First-principles data

- K2Cu2GeS4 (P2/c, no. 13), conduction electrons: r2SCAN + SOC Seebeck coefficient at 600 K (doping 1e+18 per cm³) -523 μV/K, Seebeck coefficient at 600 K (doping 1e+19 per cm³) -329 μV/K, Seebeck coefficient at 600 K (doping 1e+20 per cm³) -169 μV/K, Seebeck coefficient at 600 K (doping 1e+21 per cm³) -87 μV/K
- Ag(C4H4N2)(NO2) (C2/c, no. 15): r2SCAN + SOC undoped conductivity over relaxation time (900 K) 0.00020 ×10¹⁸ per Ω m s
- WP2 (Cmc21), electrons: r2SCAN + SOC (remark: The undoped crystal's own electrons and holes change the coefficient by 10 μV/K or more up to 10²¹ per cm³ at 300 K, up to 10²¹ at 600 K and up to 10²¹ at 900 K, and the second set's often at heavier doping and lower temperature too. Those values, of which some even have their sign reversed, hang on the overlap, and on giving electrons and holes the same relaxation time. r2SCAN can close a real gap. HSE06 gives these bands no gap) Seebeck coefficient at 300 K (doping 1e+18 per cm³) 2 μV/K, Seebeck coefficient at 300 K (doping 1e+19 per cm³) 2 μV/K, Seebeck coefficient at 300 K (doping 1e+20 per cm³) 2 μV/K, Seebeck coefficient at 300 K (doping 1e+21 per cm³) 1 μV/K
- LaAg2O4 (C2/c): r²SCAN calculated least direct gap 0.57 eV